[PBEsol] CaIrO3-type Ga2O3 (space group Cmcm): energy per atom referenced to the R-3c structure = 246.2 meV per atom